Computed values

Cu2FeGa (P4/mmm) by r2SCAN → ρ × λ (worst axis) 29.4 ×10⁻¹⁶ Ω m²
Y3Mg3IrPt2 (P-62m) by r2SCAN → reflectivity (450 nm) 45 %, reflectivity (550 nm) 54 %, reflectivity (633 nm) 62 %, reflectivity (650 nm) 62 %
Nb2VGa2 (P4/mbm) by r2SCAN → 4p orbital population per Ga atom (occupied states) 2.3, occupied Ga 4p band centre relative to E_F -2.80 eV
CdHf(BO3)2 (R-3) by r2SCAN → computed smallest direct band-gap energy E_g,dir 5.16 eV, computed band gap with SOC 4.56 eV
Sc2RuPtGa4 (Amm2) by r2SCAN → ratio of absorption cross-section to particle volume for a small sphere suspended in water at wavelengths of 400 to 700 nm 16 μm²/μm³, ratio of absorption cross-section to particle volume for a small sphere suspended in water at wavelengths of 700 to 1350 nm 5.9 μm²/μm³
ordered SrTe0.5S0.5 (P63/mmc) by HSE06 → computed bandgap 2.38 eV
PbMn3I8 (R-3m) by r2SCAN+U+rVV10 → T_MF 12 K, Weiss constant θ 2.7 K, magnon bandwidth W 2.2 meV, spin-wave velocity along the fastest direction 0.48 km/s, slowest magnon speed 0.05 km/s
ordered Y2PSe0.5S0.5 (P2/m) by r2SCAN → unscreened Drude plasma energy 4.71 eV, smallest principal Drude plasma energy ħω_p 4.18 eV, lowest plasmon energy 1.83 eV, energy width of the transparent range above the plasmon 0.43 eV, solar absorptance α_s (opaque) 52 %, visible light transmittance of a 10 nm film 82 %